- pristine W(110), surface W atom (bonded to 10 W, and to Cl and Ti of the adsorbate; 0.1 Å above the adsorbate-free surface's top heavy atom; one of 3 alike) beside the adsorbed product of the step TiCl4 → TiCl3* + Cl*, surface coverage 0.88 nm⁻²: r²SCAN on r²SCAN+rVV10 geometries (remark: the product may have lower forms) ground-state q_Bader(W) 0.14 e, final-state Bader charge of W, including the core-hole charge -0.45 e, initial-state W 4f7/2 CLS range over like atoms (max − min) 0.08 eV